A neutral native O interstitial (O<sub>i</sub>) in monoclinic NbScSr<sub>2</sub>O<sub>6</sub> in C2/m (30-atom cell, from the pure elements) was studied in r²SCAN, where its formation energy equals 1.1 eV.

A neutral native Pt interstitial (Pt<sub>i</sub>) in monoclinic SnPt<sub>6</sub>Ba<sub>2</sub>Ge in C2/m (30-atom cell, from the pure elements) was studied in SOGGA (remark: doubtful: it includes the strain energy of another functional's geometry), where its formation energy equals 0.3 eV.

A neutral missing S atom (VS) (site 3 of 5) in monoclinic Mo<sub>4</sub>S<sub>5</sub>SeTe<sub>2</sub> in Pm (24-atom cell, from the pure elements) was studied in MACE-MPA-0+D3(BJ) (machine-learned potential), where its formation energy equals 3.4 eV.

Within LDA, the neutral O interstitial (O<sub>i</sub>) in hexagonal FeNbB<sub>4</sub> in P6/mmm (24-atom cell, from the pure elements) (remark: doubtful: it includes the strain energy of another functional's geometry) is found to have a formation energy of 2.8 eV.

Within r²SCAN, a neutral Ge antisite on the Cl site (GeCl) (site 2 of 2) in rhombohedral PbLi<sub>2</sub>GeCl<sub>6</sub> in R3 (40-atom cell, from the pure elements) is found to have a formation energy of 4.4 eV.

A neutral Sr antisite on the Ca site (SrCa) (next to 2 Ba and 6 Sr) in rhombohedral Ca<sub>3</sub>Sr<sub>2</sub>Ba<sub>2</sub> in R-3m (28-atom cell, from the pure elements) was studied in PET-MAD-S 1.6 (machine-learned potential), where its formation energy equals 0.0 eV.

Within LDA, the neutral C interstitial (C<sub>i</sub>) in tetragonal PtCo<sub>2</sub> in I4/mmm (27-atom cell, Pt-rich) (remark: doubtful: it includes the strain energy of another functional's geometry) is found to have a formation energy of 0.3 eV.

A neutral Y antisite on the Pd site (YPd) (site 3 of 4) in tetragonal Pd<sub>9</sub>Ti<sub>2</sub>Y in P4/mmm (24-atom cell, from the pure elements) was studied in SevenNet-0 (machine-learned potential), where its formation energy equals 0.8 eV.

Within PET-OMat-S (machine-learned potential), a neutral Ta-on-W antisite in Ta2WMo2 in Fmm2 (35-atom cell, from the pure elements) is found to have a formation energy of -0.1 eV.

Within HSE06, the neutral O interstitial (O<sub>i</sub>) in hexagonal WNbTiN<sub>3</sub> in P-6 (36-atom cell, from the pure elements) (remark: doubtful: it includes the strain energy of another functional's geometry) is found to have a formation energy of 4.4 eV.

Within WC, a neutral O interstitial in La3CrAlS7 in P63 (24-atom cell, from the pure elements) (remark: doubtful: it includes the strain energy of another functional's geometry) is found to have a formation energy of -1.0 eV.

Within r²SCAN, a neutral Mg vacancy (site 3 of 3) in Mg5Pt3 in P-1 (32-atom cell, Pt-rich) (remark: doubtful: it includes the strain energy of another functional's geometry) is found to have a formation energy of 0.9 eV.

A neutral Sr antisite on the Tl site (SrTl) (site 2 of 2) in rhombohedral Tl<sub>2</sub>SrBaI<sub>6</sub> in R3 (30-atom cell, from the pure elements) was studied in r2SCAN+D3(BJ)-ATM (remark: doubtful: it includes the strain energy of another functional's geometry), where its formation energy equals -1.4 eV.

Within HSE06, a neutral Cu antisite on the Ge site (CuGe) (site 3 of 3) in tetragonal Cu<sub>3</sub>AuCa<sub>2</sub>Ge<sub>4</sub> in P-4m2 (30-atom cell, from the pure elements) (remark: doubtful: it includes the strain energy of another functional's geometry) is found to have a formation energy of 1.0 eV.

A neutral N interstitial in Zr3Pt2PdZn3 in P31m (27-atom cell, from the pure elements) was studied in r2SCAN+SOC (remark: doubtful: it includes the strain energy of another functional's geometry), where its formation energy equals -0.6 eV.

A neutral missing S atom (VS) (site 2 of 2) in monoclinic Zr<sub>2</sub>S<sub>3</sub> in C2/m (30-atom cell, S-rich) was studied in PET-OMat-S (machine-learned potential), where its formation energy equals 3.4 eV.